Calculated properties

1. reaction Al(acac)* → Al* + acac* on Al/Ni-terminated NiAl(110), acac: acetylacetonate: optB88-vdW//rev-vdW-DF2 (remark: this method puts whole depositions too far uphill) ΔE of reaction with adsorbates at infinite separation 1.43 eV
2. reaction IrO(MeCp)* → IrO* + (MeCp)* on Ir(111): optB88-vdW//rev-vdW-DF2 (remark: this method puts whole depositions too far uphill) ΔE of reaction with adsorbates at infinite separation -0.56 eV
3. CCHCHCCHCHCHCO* fragmentation step giving CHCHCHCCHCHC* + CO* on an Rh(211) slab: optB88-vdW//rev-vdW-DF2 (remark: not checked against measurements) ΔE of reaction with adsorbates at infinite separation -1.11 eV
4. H-transfer step from adsorbed BHCl2 to the Cu(111) surface, BHCl2* → BCl2* + H*: RPBE//rev-vdW-DF2 (remark: not checked against measurements) ΔE of reaction with adsorbates at infinite separation 0.19 eV
5. reaction Ni(EtCp)* → Ni* + (EtCp)* on Ni/Si-terminated NiSi(111): rev-vdW-DF2 (remark: this method puts whole depositions too far uphill) ΔE of reaction with adsorbates at infinite separation -0.30 eV
6. the reaction Al(CH3CH(CH2)CH3)2(acac)* → Al(CH3CH(CH2)CH3)2* + acac* on Al-terminated RuAl(100), acac: acetylacetonate: RPBE//rev-vdW-DF2 (remark: this method puts whole depositions too far uphill) ΔE of reaction with adsorbates at infinite separation 1.34 eV
7. reaction Ti(N(CH3)2)2(Cp)* → Ti(N(CH3)2)2* + (Cp)* on Si-terminated C54-TiSi2(111): optB88-vdW//rev-vdW-DF2 (remark: this method puts whole depositions too far uphill; the surface itself rearranges) ΔE of reaction with adsorbates at infinite separation 0.39 eV
8. Mo(CH3)F4* + H* → MoF4* + CH4* step on the (110) surface of Mo: optB88-vdW//rev-vdW-DF2 (remark: this method puts whole depositions too far uphill) ΔE of reaction with adsorbates at infinite separation -0.17 eV
9. α-cristobalite SiO2(101) at a surface fluorine density of 4.9 nm⁻², etch step (*O)2SiF2 + H(g) → (*O)SiHF2 + *O• (H• breaking the Si-O back bond, from the Si side; once the site has reacted with 1 HF), 1.63 nm² cell: r²SCAN+rVV10 (remark: not checked against measurements; other bonds change too) E(product) − E(separated reactants) 1.73 eV
10. elementary step *CH3C(CH2)(CH3)N → *CH3C(CH2)CH3 + *N on tetragonal-phase MoSi2(110) with mixed Mo/Si termination: RPBE//rev-vdW-DF2 (remark: not checked against measurements) ΔE of reaction with adsorbates at infinite separation -0.14 eV
11. reaction C2H6* → 2 CH3* on Al-terminated γ-TiAl(110): r²SCAN+rVV10//rev-vdW-DF2 (remark: not checked against measurements; the slab's lower magnetic state isn't used) ΔE of reaction with adsorbates at infinite separation 0.70 eV
12. pristine W(110), reaction SiH2(NEt2)2 → SiH2(NEt2)* + NEt2* (SiH2(NEt2)2 = bis(diethylamino)silane) at a full inhibitor layer of (dimethylamino)trimethylsilane (bound by SiMe3(NMe2) → SiC5H14N* + ½ H2; 2.0 per nm²), 1.48 nm² cell: rev-vdW-DF2//r²SCAN+rVV10 (remark: not checked against measurements; other bonds change too; the inhibitors move aside, over an unknown barrier) reaction energy with the products still adsorbed, referenced to the separated reactants -1.34 eV
13. Ti(CH3CH(CH2)CH3)I3* dissociation to TiI3* and CH3CH(CH2)CH3* on Al-terminated Al3Ti(110): r²SCAN+rVV10//rev-vdW-DF2 (remark: this method puts whole depositions too far uphill; may include the slab's own magnetism) ΔE of reaction with adsorbates at infinite separation 0.02 eV
14. splitting of chemisorbed AlH(CH3)I into adsorbed AlH(CH3) and an iodine adatom on Al-terminated Al3Ta(110): rev-vdW-DF2 (remark: this method puts whole depositions too far uphill) ΔE of reaction with adsorbates at infinite separation 0.31 eV
15. the reaction CH2CH* → CH2* + CH* on Ru(0001): r²SCAN+rVV10//rev-vdW-DF2 (remark: not checked against measurements) ΔE of reaction with adsorbates at infinite separation -0.46 eV
16. surface reaction SiH2OH_ads → SiH2_ads + OH_ads on tetragonal WSi2(112), Si termination: optB88-vdW//rev-vdW-DF2 (remark: not checked against measurements) ΔE of reaction with adsorbates at infinite separation -0.39 eV
17. a-HfO2 with an OH site density of 6.7 sites/nm², reaction O-H* + HfCp2Me2 → O-Hf(C5H5)Me2* + CpH (HfCp2Me2 = bis(cyclopentadienyl)dimethylhafnium) at a full inhibitor layer of (dimethylamino)trimethylsilane (bound by SiMe3(NMe2) + H* → SiC3H9* + C2H7N; 2.5 per nm²), 1.19 nm² cell: ωB97M-V//r²SCAN+rVV10 (remark: not checked against measurements; one patch of a glass that a learned potential made) reaction energy with the products still adsorbed, referenced to the separated reactants 0.88 eV, ΔE, separated reactants → separated products 1.23 eV
18. AlHCl* dissociation to AlCl* + H* on the IrAl(110) surface exposing both Al and Ir: optB88-vdW//rev-vdW-DF2 (remark: this method puts whole depositions too far uphill; a bond is so stretched that an adsorbate may be little more than its pieces) ΔE of reaction with adsorbates at infinite separation -0.15 eV
19. reaction Al(N(CH3)2)(C2H5)* → Al(N(CH3)2)* + C2H5* on Al/Sc-terminated Al3Sc(111): optB88-vdW//rev-vdW-DF2 (remark: this method puts whole depositions too far uphill) ΔE of reaction with adsorbates at infinite separation 0.66 eV
20. splitting of chemisorbed SiHF3 into adsorbed SiHF2 and a fluorine adatom on Si-terminated CoSi2(111): rev-vdW-DF2 (remark: not checked against measurements) ΔE of reaction with adsorbates at infinite separation -0.29 eV
21. the reaction CH3CCH* → CH2CCH* + H* on Ru/Si-terminated CsCl-type RuSi(110): optB88-vdW//rev-vdW-DF2 (remark: not checked against measurements) ΔE of reaction with adsorbates at infinite separation 0.44 eV
22. amorphous Si3N4 with 4.3×10¹⁴ cm⁻² NH2 and 4.3×10¹⁴ cm⁻² NH, reaction MoOF4 → MoOF3* + F* at a full inhibitor layer of acetic acid (bound by AcOH + NH2* → C2H3O2* + NH3; 4.3 per nm²), 1.16 nm² cell: r²SCAN+rVV10 (remark: not checked against measurements; its edge-sharing tetrahedra may be unusually reactive; one patch of a glass that a learned potential made; other bonds change too; the slab has a lower form) reaction energy with the products still adsorbed, referenced to the separated reactants -1.49 eV
23. Br-covered Ag(111) (0.9 Br atoms per nm² on the terrace), etch step *AgBr + *Br → AgBr2(g) (the Ag is an adatom, and takes Br from the terrace), 1.15 nm² cell: RPBE//r²SCAN+rVV10 (remark: not checked against measurements) energy change of the surface reaction up to the adsorbed products, without desorption 0.01 eV, ΔEr to the lowest-energy adsorbed product found -0.18 eV
24. reaction Al(iPr-amd)Cl2* → Al(iPr-amd)Cl* + Cl* on Al-terminated θ-CuAl2(001), iPr-amd: N,N'-diisopropylacetamidinate: optB88-vdW//rev-vdW-DF2 (remark: this method puts whole depositions too far uphill) ΔE of reaction with adsorbates at infinite separation -0.34 eV
25. a-Al2O3 with an OH site density of 7.2 sites/nm², reaction [C2H3O2]* + Mo(C6H6)2 → [C2H3O2]Mo(C6H6)* + C6H6 at a full inhibitor layer of acetic acid (bound by AcOH + OH* → C2H3O2* + H2O; 5.4 per nm²), 1.11 nm² cell: rev-vdW-DF2//r²SCAN+rVV10 (remark: not checked against measurements; a structure isn't fully relaxed; one patch of a glass that a learned potential made; the reference layer relaxed to a lower form; the slab has a lower form) ΔE, separated reactants → separated products 1.27 eV
26. bare cubic TaN(100), distorted, reaction H2 → H* + H* (with one H going to the surface's N), 1.54 nm² cell: RPBE//r²SCAN+rVV10 (remark: not checked against measurements; a structure isn't fully relaxed; its electronic state is in doubt; the ideal slab's distortion is peculiar to this cell) reaction energy with the products still adsorbed, referenced to the separated reactants -0.17 eV
27. silicon (100)-(2×1) with a single chlorine on each dimer atom, etch step (*Si)GeCl3 + *Si-Cl → *Si-*Si + GeCl4(g), where the two that stay were already bonded before the step (GeCl4 leaving, with a neighbour's Cl; once the site has reacted with 2 Cl2; Ge in place of the reacting Si atom), 1.18 nm² cell: HSE06-D3(BJ)//r²SCAN+rVV10 with a ωB97M-V cluster correction (remark: r2SCAN+rVV10 missed its lab check on desorption; includes the strain of a crowded layer) reaction energy to the separated products 0.17 eV
28. Rh(C2H4)(PF3)2(ads) → Rh(PF3)2(ads) + C2H4(ads) on mixed-terminated (Al/Rh) RhAl(110): rev-vdW-DF2 (remark: this method puts whole depositions too far uphill) ΔE of reaction with adsorbates at infinite separation -0.58 eV
29. the reaction SiHCl2* → SiHCl* + Cl* on Si-terminated NiSi2(111): optB88-vdW//rev-vdW-DF2 (remark: not checked against measurements) ΔE of reaction with adsorbates at infinite separation -0.02 eV
30. amorphous InGaZnO4 with 6.9 OH per nm², reaction O-H* + O-Mg(C5H5)* → (O)2Mg* + CpH (later ligand exchange; following O-H* + MgCp2 → O-Mg(C5H5)* + CpH; the grafted Mg is bonded to one O and one OH of the surface), 1.16 nm² cell: RPBE//r²SCAN+rVV10 (remark: not checked against measurements; may be largely strain; one patch of a glass that a learned potential made) reaction energy to the separated products 0.38 eV, pre-desorption reaction energy (to adsorbed products) 0.26 eV, desorption energy of the gas-phase product 0.12 eV
31. Al(CH3CH(CH2)CH3)2* → Al(CH3CH(CH2)CH3)* + CH3CH(CH2)CH3* on the Al/Co-terminated CoAl(110) surface: RPBE//rev-vdW-DF2 (remark: this method puts whole depositions too far uphill) ΔE of reaction with adsorbates at infinite separation -0.63 eV
32. amorphous MoO3 slab with a surface OH density of 4.1 per nm², modeling the native oxide on molybdenum, reaction Hf(NO3)4 → Hf(NO3)3* + NO3*, 1.46 nm² cell: optB88-vdW//r²SCAN+rVV10 (remark: not checked against measurements; one patch of a glass that a learned potential made) reaction energy with the products still adsorbed, referenced to the separated reactants 0.02 eV